According to SevenNet-l3i5 (machine-learned potential), MoRh2 (Cmcm, orthorhombic) has a bulk elastic modulus of 254 GPa.
According to DFT (PBEsol), LaPtSb (I41md, tetragonal) has a softest optical mode frequency at q = 0 (negative if unstable) of 18.57 cm-1.